Simulation summary

(101) surface of α-cristobalite SiO2 with 4.9 Q³ silanols/nm², band of the O-H stretch of OH bonded to Hf and Si (one mode per cell) at the reacting site after the step O-Hf(OMe)3* + H2O → O-Hf(OH)(OMe)2* + MeOH (earlier: Hf(OMe)4 monomer binds at O-H and loses OMe as MeOH), 1.6 nm² cell by r2SCAN+rVV10 (remark: the product may have lower forms) → mean length of the stretching bonds 0.969 Å, Cartesian force constant between the bond's two atoms (along the bond) 46.3 eV/Å²